DD-RSH-CAM run on Zn₇MgSe₈ (F4̄3m), Cd-on-Mg substitution, ordered alloy finished: single stable charge state of the dopant = 0.00 e